* beta-molybdenum digermanide (I4/mmm, tetragonal): r2SCAN bulk resistivity times mean free path along the axis where the product is largest 64.7 ×10⁻¹⁶ Ω m²
* Pd3Ni2Nb (Cmmm, orthorhombic): r2SCAN bulk resistivity times mean free path along the axis where the product is largest 23.4 ×10⁻¹⁶ Ω m²
* Sr4YIn5 (P4/mmm): r2SCAN bulk resistivity times mean free path along the axis where the product is largest 27.2 ×10⁻¹⁶ Ω m²
* Hf2ZrTi3N6 (C2/m): r2SCAN bulk resistivity times mean free path along the axis where the product is largest 8.65 ×10⁻¹⁶ Ω m²
* GaCoMg (Imma, orthorhombic): r2SCAN bulk resistivity times mean free path along the axis where the product is largest 17.0 ×10⁻¹⁶ Ω m², current spin polarization 56 %
* Sc6NiSb2 (P-62m): r2SCAN bulk resistivity times mean free path along the axis where the product is largest 50.3 ×10⁻¹⁶ Ω m², current spin polarization 57 %
* ordered Ba0.5Sr0.5In3 (P-6m2, hexagonal): r2SCAN bulk resistivity times mean free path along the axis where the product is largest 24.7 ×10⁻¹⁶ Ω m²
* Pt2Mg13 (P-1, triclinic): r2SCAN bulk resistivity times mean free path along the axis where the product is largest 20.1 ×10⁻¹⁶ Ω m²
* InZn2Ir2RhY3 (Amm2, orthorhombic): r2SCAN bulk resistivity times mean free path along the axis where the product is largest 22.2 ×10⁻¹⁶ Ω m²
* Ga3Ca3Ge3O14 (P321, trigonal): r2SCAN bulk resistivity times mean free path along the axis where the product is largest 293 ×10⁻¹⁶ Ω m², current spin polarization -100 %
* MoTaC (C2/m, monoclinic): r2SCAN bulk resistivity times mean free path along the axis where the product is largest 16.0 ×10⁻¹⁶ Ω m²
* CaMg2Pt (Cmcm): r2SCAN bulk resistivity times mean free path along the axis where the product is largest 18.4 ×10⁻¹⁶ Ω m²
* VPd9Cu2 (P4/mmm): r2SCAN bulk resistivity times mean free path along the axis where the product is largest 18.7 ×10⁻¹⁶ Ω m²
* AsTeSe3 (P2_1/m, monoclinic): r2SCAN+rVV10 bulk resistivity times mean free path along the axis where the product is largest 567 ×10⁻¹⁶ Ω m²
* In4Ag4Ba3 (C2/m, monoclinic): r2SCAN bulk resistivity times mean free path along the axis where the product is largest 41.9 ×10⁻¹⁶ Ω m²
* Ga5IrY (P4/mmm, tetragonal): r2SCAN bulk resistivity times mean free path along the axis where the product is largest 22.7 ×10⁻¹⁶ Ω m²